r²SCAN+rVV10, with HSE06's ε∞ run on GdI6K2Tl [C2, No. 5] finished: highest vibration at Γ, with the longitudinal shift = 152 cm⁻¹
r²SCAN+U, with HSE06's ε∞ run on BiMnO5V [P-1, No. 2] finished: highest vibration at Γ, with the longitudinal shift = 913 cm⁻¹, static birefringence = 1.75
r²SCAN+U, with PBEsol+U's ε∞ run on BiFeMnO6Sr [R3, No. 146] finished: highest vibration at Γ, with the longitudinal shift = 673 cm⁻¹
r²SCAN+U, with HSE06's ε∞ run on CuGd2LaO6 [P-1, No. 2] finished: highest vibration at Γ, with the longitudinal shift = 660 cm⁻¹, static birefringence = 0.689
r²SCAN, with HSE06's ε∞ run on CaLaCrTiO6 [Cm] finished: highest vibration at Γ, with the longitudinal shift = 777 cm⁻¹, static birefringence = 1.267
r²SCAN+U, with HSE06's ε∞ run on BaMn2O4 [P2_1/m, No. 11] finished: highest vibration at Γ, with the longitudinal shift = 702 cm⁻¹
r²SCAN+U, with HSE06's ε∞ run on Cu3TiO4 [P2/m] finished: highest vibration at Γ, with the longitudinal shift = 780 cm⁻¹, largest principal refractive index = 2.56
r²SCAN+rVV10, with HSE06's ε∞ run on Zn3Mn9O16 [P-4m2] finished: highest vibration at Γ, with the longitudinal shift = 733 cm⁻¹
r²SCAN+U, with HSE06's ε∞ run on orthorhombic chromium molybdate finished: highest vibration at Γ, with the longitudinal shift = 1013 cm⁻¹, static birefringence = 0.124
r²SCAN+U, with HSE06's ε∞ run on double perovskite Ba2MnMoO6 [Fm-3m, No. 225] finished: highest vibration at Γ, with the longitudinal shift = 775 cm⁻¹, largest principal refractive index = 2.17
r²SCAN+U, with HSE06's ε∞ run on copper tetraborate [Cmcm, No. 63] finished: highest vibration at Γ, with the longitudinal shift = 1329 cm⁻¹, static birefringence = 0.099
r²SCAN, with HSE06's ε∞ run on Ca3Fe2Zr2SiO12 [I41/acd] finished: highest vibration at Γ, with the longitudinal shift = 948 cm⁻¹, largest principal refractive index = 1.94
r²SCAN+U, with HSE06's ε∞ run on FeO13Te6 [R-3, No. 148] finished: highest vibration at Γ, with the longitudinal shift = 786 cm⁻¹
r²SCAN, with HSE06's ε∞ run on Gd3YO6 [Ia-3] finished: highest vibration at Γ, with the longitudinal shift = 599 cm⁻¹
r²SCAN+U, with HSE06's ε∞ run on Sr2CuTeO6 [I4/m] finished: highest vibration at Γ, with the longitudinal shift = 754 cm⁻¹, static birefringence = 0.196
r²SCAN+U, with HSE06's ε∞ run on manganese(II) titanate [R3c, No. 161] finished: highest vibration at Γ, with the longitudinal shift = 788 cm⁻¹, largest principal refractive index = 2.33